Simulation summary

Compound, Space group, System, Functional, Relative energy vs. R3m ordering [meV atom⁻¹]
Pb7Se3Te4, "R-3m, rhombohedral", "R-3m configuration, 29% heteroatomic pairs", r2SCAN, -0.061